DFT results

LAK on r²SCAN geometries predicts that an O atom (of a hydroxyl; neighbours Ga at 1.86 Å (which has 4 O), In at 2.20 Å (5 O); H at 0.967 Å; 0.97 Å from the defect) at interstitial H (charge -1; as a hydroxyl; nearest metals Ga at 2.5 Å, In at 2.7 Å, Zn at 3.0 Å, In at 3.4 Å and In at 3.5 Å) in melt-quenched amorphous InGaZnO4 (quench rate 270 K/ps) (remark: such values missed their lab check; a learned potential made the glass; it may ionize in a larger cell; metals trap two of the electrons, and in HSE06 such forms are almost never as stable as charge +1; the sign means little, as η is near 1) has a quadrupole coupling C_Q of ¹⁷O of -7.05 MHz and a field-gradient asymmetry η of 0.93.
LAK on r²SCAN geometries predicts that an O atom (bonded to 2 In and 1 Ga; 2.94 Å from the defect) at an O vacancy (charge +2; the missing O was bonded to 2 In and 1 Ga; nearest metals In at 2.2 Å, In at 2.4 Å, Ga at 2.8 Å, Ga at 3.1 Å and Ga at 3.4 Å) in amorphous In-Ga oxide (In:Ga = 1:1) (remark: such values missed their lab check; a learned potential made the glass; includes a lasting rearrangement of the glass) has a quadrupole coupling C_Q of ¹⁷O of 5.49 MHz.
LAK on r²SCAN geometries gives an O atom (bonded to 2 In and 1 Ga at 1.84 to 2.18 Å) in amorphous In-Ga oxide (In:Ga = 2:1) (defect-free, quenched sample 2) (remark: such values missed their lab check; a learned potential made the glass) a quadrupole coupling C_Q of ¹⁷O of 5.35 MHz.
HSE06 on r²SCAN geometries gives an O atom (bonded to 2 Ga and 1 Zn at 1.88 to 1.95 Å) in amorphous In-Ga-Zn oxide (In:Ga:Zn = 2:1:1) (defect-free, quenched sample 7) (remark: such values missed their lab check; a learned potential made the glass; the sign means little, as η is near 1) a quadrupole coupling C_Q of ¹⁷O of -3.28 MHz.
LAK on r²SCAN geometries gives an O atom (bonded to 3 Ga; 3.25 Å from the defect) at an O vacancy (charge +2; the missing O was bonded to 1 Ga and 3 Zn; nearest metals Zn at 2.2 Å, Ga at 2.5 Å, Zn at 2.6 Å, Zn at 2.7 Å and Zn at 3.4 Å) in amorphous 1:3:6 indium-gallium-zinc oxide (remark: such values missed their lab check; a learned potential made the glass; the sign means little, as η is near 1) a quadrupole coupling C_Q of ¹⁷O of 5.36 MHz.